Formula; System; Theory; Remark; out-of-plane IR intensity per cell [km/mol]
hydroxylated α-cristobalite SiO₂(101) (single silanols, 4.9 OH/nm²); "band of the Si-O stretch of OH bonded to Si (mixed with the bend of OH bonded to Si; motion of the slab's own bonds; the higher in wavenumber of 2 such; 5 modes per cell) at the reacting site before the step B-O-H* + HfCl4 → B-O-HfCl3* + HCl (earlier: BCl3 binds at O-H and loses Cl as HCl, then H2O replaces the grafted group's Cl with OH, releasing HCl (twice)), 1.6 nm² cell"; r²SCAN+rVV10; not checked against measurements; 230